Compound, Space group, Case, Functional, Remark, Result
NbP, I41md, "free-standing 0.78 nm diameter [110] nanowire, 14 atoms per repeat, as Nb7P7, 300 K, current along the wire, by projection on atomic spheres", r²SCAN, "magnetic here, unlike the bulk, perhaps spuriously", proportion of the total ballistic conductance G_bal on atoms with reduced coordination 92.0 %
TaP, I41md, "free-standing 1.14 nm thick (001) film, 8 atomic layers, unlike faces with the top one Ta-terminated, 300 K, current along the more conductive in-plane <100> axis, by projection on atomic spheres", r²SCAN, "magnetic here, unlike the bulk, perhaps spuriously; functionals differ widely on its moments", "G_layer/G_total (ballistic, layer 1 from the top, Ta) 30.2 %; G_layer/G_total (ballistic, layer 2 from the top, P) 1.8 %; G_layer/G_total (ballistic, layer 3 from the top, Ta) 19.6 %; G_layer/G_total (ballistic, layer 4 from the top, P) 2.4 %; G_layer/G_total (ballistic, layer 5 from the top, Ta) 18.3 %; G_layer/G_total (ballistic, layer 6 from the top, P) 2.6 %"
CoSi2, Fm-3m, "free-standing 1.24 nm thick (100) film, 9 atomic layers, both faces Si-terminated, with 7.1 F atoms/nm² adsorbed in an ordered layer on the top face, 300 K, current along [011], by projection on atomic spheres", r²SCAN, -, "G_ads/G_total (ballistic, adsorbed F) 0.6 %; G_layer/G_total (ballistic, layer 1 from the top, Si) 7.6 %; G_layer/G_total (ballistic, layer 2 from the top, Co) 18.5 %; G_layer/G_total (ballistic, layer 3 from the top, Si) 4.0 %; G_layer/G_total (ballistic, layer 4 from the top, Co) 13.9 %; G_layer/G_total (ballistic, layer 5 from the top, Si) 4.2 %"
platinum silicide (PtSi), Pnma, "freestanding 0.54 nm (010) film, decomposed using atomic-sphere projections, conduction along [100] at 300 K, film of 3 atomic planes", r²SCAN, -, fraction of the ballistic conductance carried by layer 1 from the top (Pt/Si) 37.2 %; fraction of the ballistic conductance carried by layer 2 from the top (Pt/Si) 25.6 %
CuAl2, I4/mcm, "free-standing 2.9 nm thick (100) film, 29 atomic layers, both faces Al-terminated and cut 1.09 Å above the next Al layer, 300 K, current along [001], by projection on atomic spheres", r²SCAN, -, "G_layer/G_total (ballistic, layer 1 from the top, Al) 2.2 %; G_layer/G_total (ballistic, layer 2 from the top, Al) 2.4 %; G_layer/G_total (ballistic, layer 3 from the top, Cu) 5.7 %; G_layer/G_total (ballistic, layer 4 from the top, Al) 2.1 %; G_layer/G_total (ballistic, layer 5 from the top, Al) 2.4 %; G_layer/G_total (ballistic, layer 6 from the top, Cu) 5.9 %"
molybdenum disilicide (MoSi₂), I4/mmm, "freestanding 0.68 nm (110) film, 3 atomic layers thick, top surface covered by an ordered oxygen overlayer at 5.6 atoms nm⁻², T = 300 K, current ∥ [11̄1̄], from atomic-sphere projections", r²SCAN, -, "G_ads/G_total (ballistic, adsorbed O) 4.4 %; fraction of the ballistic conductance carried by layer 1 from the top (Mo/Si) 29.9 %; fraction of the ballistic conductance carried by layer 2 from the top (Mo/Si) 11.1 %; fraction of the ballistic conductance carried by layer 3 from the top (Mo/Si) 54.6 %"
nickel monosilicide (NiSi), Pnma, "freestanding 1.17 nm (010) film, 7 atomic layers thick, top surface covered by an ordered hydrogen overlayer at 3.5 atoms nm⁻², T = 300 K, current ∥ [100], from atomic-sphere projections", r²SCAN, -, "G_ads/G_total (ballistic, adsorbed H) 0.2 %; fraction of the ballistic conductance carried by layer 1 from the top (Ni/Si) 15.6 %; fraction of the ballistic conductance carried by layer 2 from the top (Ni/Si) 12.5 %; fraction of the ballistic conductance carried by layer 3 from the top (Ni/Si) 12.8 %; fraction of the ballistic conductance carried by layer 4 from the top (Ni/Si) 12.7 %; fraction of the ballistic conductance carried by layer 5 from the top (Ni/Si) 12.7 %"
titanium nitride (TiN), Fm3̄m, "freestanding 0.75 nm (110) film, decomposed using atomic-sphere projections, conduction along [11̄0] at 300 K, film of 5 atomic planes", r²SCAN, -, fraction of the ballistic conductance carried by layer 1 from the top (Ti/N) 27.7 %; fraction of the ballistic conductance carried by layer 2 from the top (Ti/N) 15.1 %; fraction of the ballistic conductance carried by layer 3 from the top (Ti/N) 14.4 %
PtAl, P2₁3, "freestanding 0.49 nm (100) film, projected on atom-centered spheres, at 300 K, transport along the better-conducting in-plane <100> axis, 4 atomic layers thick, two Al/Pt surfaces each cut 0.92 Å above the adjacent Al/Pt layer", r²SCAN, -, fraction of the ballistic conductance carried by layer 1 from the top (Al/Pt) 25.9 %; fraction of the ballistic conductance carried by layer 2 from the top (Al/Pt) 24.1 %; fraction of the ballistic conductance carried by layer 3 from the top (Al/Pt) 23.7 %; fraction of the ballistic conductance carried by layer 4 from the top (Al/Pt) 26.4 %
ruthenium aluminide (RuAl), Pm3̄m, "freestanding 1.04 nm (100) film, conduction along [010] at 300 K, decomposed by atomic-sphere projection, ordered array of 5.6 fluorine adatoms per nm² on the upper face of 7 atomic layers ending in aluminum on both sides", r²SCAN, -, "G_ads/G_total (ballistic, adsorbed F) 0.7 %; G_layer/G_total (ballistic, layer 1 from the top, Al) 1.6 %; G_layer/G_total (ballistic, layer 2 from the top, Ru) 37.0 %; G_layer/G_total (ballistic, layer 3 from the top, Al) 1.3 %; G_layer/G_total (ballistic, layer 4 from the top, Ru) 38.5 %; G_layer/G_total (ballistic, layer 5 from the top, Al) 0.9 %"
osmium (Os), P6₃/mmc, "isolated [0001] nanowire with a diameter of 1 nm, made, longitudinal transport at 300 K, 24 atoms per period, from projections onto atom-centered spheres", r²SCAN, "magnetic here, unlike the bulk, perhaps spuriously; functionals differ widely on its moments", proportion of the total ballistic conductance G_bal on atoms with reduced coordination 79.0 %
ruthenium (Ru), P6₃/mmc, "isolated [0001] nanowire with a diameter of 1.22 nm, made, longitudinal transport at 300 K, 37 atoms per period, from projections onto atom-centered spheres", r²SCAN, "magnetic here, unlike the bulk, perhaps spuriously; functionals differ widely on its moments; the k-mesh may miscount a channel", proportion of the total ballistic conductance G_bal on atoms with reduced coordination 67.0 %